First-principles data

PuMgAcO6 (P312) by r2SCAN -> nearest neighbours (Pu–O) 2.00 Å, nearest neighbours (Mg–O) 2.09 Å, nearest neighbours (Ac–O) 2.53 Å